DFT (r2SCAN) gives double perovskite Sr2InSbO6 a density of 6.30 g/cm³, an energy above competing phases of -45 meV/atom and a cohesive energy of 4.98 eV/atom. In the lab, Sr2InSbO6 (cubic, Fm-3m) shows a density of 6.34 g/cm³.
r²SCAN+rVV10 gives PtGeSe [Pca21] a density of 10.45 g/cm³ and a cohesive energy of 4.92 eV/atom. In the lab, it shows a density of 10.57 g/cm³ (X-ray density).
DFT (r2SCAN) gives CdZn4Se5 [I-4m2] a density of 5.35 g/cm³, an energy above competing phases of 9 meV/atom and a cohesive energy of 2.78 eV/atom.
DFT (r2SCAN) gives LiThRuSn [F-43m] a density of 9.63 g/cm³, an energy above competing phases of 131 meV/atom, a cohesive energy of 4.71 eV/atom and a states at Fermi level of 1.26 per eV per atom.